DFT results

V1.5Nb0.5GaC in P63/mmc, random alloy
functional: DFT (r2SCAN)
volume: 12.5 Å³ per atom

Mg$_6$RuO$_8$ in Fm$\bar{3}$m, No. 225
functional: DFT (r2SCAN)
volume: 10.0 Å³ per atom

Y$_5$Ge$_{0.75}$In$_{2.25}$ in P6$_3$/mcm, No. 193, random-alloy phase
functional: DFT (r2SCAN)
volume: 28.3 Å³ per atom

Lu$_2$Ru$_{0.5}$Sn$_{1.5}$O$_7$ in Fd$\bar{3}$m, No. 227, random-alloy phase
functional: DFT (r2SCAN)
volume: 12.2 Å³ per atom